First-principles data

| compound | symmetry | functional | result |
|---|---|---|---|
| PtRh4V | No. 65 | r2SCAN meta-GGA | ε_2 at 3 eV excluding the intraband (Drude) term 20; ε_2 at 5 eV excluding the intraband (Drude) term 4.5 |
| Al3PdY3 | No. 12 | r2SCAN meta-GGA | average volume per atom 23.1 Å^3/atom |
| UIn3Tl3Se8 | No. 166 | r²SCAN+rVV10 | average volume per atom 28.5 Å^3/atom |
| CeBaLiO3 | No. 63 | HSE06 hybrid DFT | largest magnitude of the magnetisation integrated over one Ce-centred atomic sphere 0.93 μB |
| Rb4NaMn3Br12 | Im-3m | HSE06 hybrid DFT | largest magnitude of the magnetisation integrated over one Mn-centred atomic sphere 4.37 μB |
| Al4AgIrY2 | No. 38 | r2SCAN meta-GGA | ε_2 at 3 eV excluding the intraband (Drude) term 13; ε_2 at 5 eV excluding the intraband (Drude) term 9.1 |
| Ti2MoCo | P4/mmm | r2SCAN meta-GGA | Drude plasma energy ħΩ_p 5.41 eV; root-mean-square Fermi velocity 4.89 ×10⁵ m/s; product of resistivity and mean free path 8.91 ×10⁻¹⁶ Ω m²; lowest plasma frequency ω_p 4.82 eV; ω_p,max 6.43 eV; ρ × λ (best axis) 6.70 ×10⁻¹⁶ Ω m² |
| CoZnCuF6 | No. 15 | r²SCAN+U | energy above the ground-state hull 49 meV atom⁻¹; ρ_calc 4.89 g/cm3 |